Bi4Sb4S6Te3Se3 (No. 6) by PBE+D3 (remark: doubtful: it includes the strain energy of another functional's geometry) => mixing energy relative to Bi2Sb2S3Se3 and Bi2Sb2S3Te3 in the Cm structure 9.690 meV per atom